Simulation summary

crystal  symmetry  system  method  change in volume [%]
AlInSb2  No. 160  at 0.5 GPa  DFT-PBE  -1.138